Simulation summary

With r²SCAN, we obtain for AuGa [Pnma] a computed energy gap of 0.0 eV. In experiments on AuGa (Pnma), the band gap is 0 eV (B31, a metal, no gap).

Calculations on B3 Cr4 Re1 [I4/mcm] with r²SCAN yield a computed energy gap of 0.0 eV.

Calculations on cubic perovskite TlNiF$_{3}$ [Pm$\bar{3}$m] with r²SCAN yield a computed energy gap of 2.7 eV.

Calculations on Be2 Sc1 [P6/mmm] with GGA-PBE yield a computed energy gap of 0.0 eV.

With r2SCAN+rVV10, we obtain for SrLaNI2 [Ima2] a computed energy gap of 2.3 eV.

With r2SCAN+rVV10, we obtain for Cd4 Cs1 Sb3 [Cmcm] a computed energy gap of 0.0 eV.

Calculations on CrCl2 [Immm] with r2SCAN+U+rVV10 yield a computed energy gap of 2.6 eV.

Calculations on Li3BO3 [R3c] with r²SCAN yield a computed energy gap of 5.6 eV.

With HSE, we obtain for Na2 Se2 Sn1 [P$\bar{3}$m1] a computed energy gap of 1.4 eV.

Calculations on Lu$_{2}$Hf$_{2}$O$_{7}$ (lutetium hafnate) [Cm] with GGA-PBE yield a computed energy gap of 3.7 eV.

Calculations on K1 Li1 O5 Si2 [P2$_{1}$] with r2SCAN+rVV10 yield a computed energy gap of 5.6 eV.

Calculations on LiAlS$_{2}$ (lithium aluminum disulfide) [Pna2$_{1}$] with an optimally tuned hybrid yield a computed energy gap of 6.4 eV.

With HSE, we obtain for Ag2 Hf1 Se4 Tl2 [C2/m] a computed energy gap of 1.0 eV.

Calculations on Cu5 S4 Sc1 [P2/m] with DD-r2SCANH with spin-orbit coupling yield a computed energy gap of 1.6 eV.

Calculations on La2 Sn1 Te3 [P$\bar{4}$m2] with r2SCAN+rVV10 yield a computed energy gap of 0.0 eV.

With HSE, we obtain for F6 Pb2 Zn1 [Imm2] a computed energy gap of 6.0 eV.